Calculated properties

According to r2SCAN+rVV10, the reaction O-[C6H11]* + HfCl4 → O-HfCl3* + [C6H11]Cl at a full inhibitor layer of 3-hexyne (bound by hexyne + H* → C6H11*; 3.1 per nm²) on TiN(111), with a full layer of O in the places of the next N, and H on one O in three (1.62 nm² cell) (remark: not checked against measurements; from a constrained structure, not a true saddle) has an ETS relative to the separated reactants of 3.95 eV and an ETS − EIS, with the adsorbed state as initial state (IS) of 4.39 eV.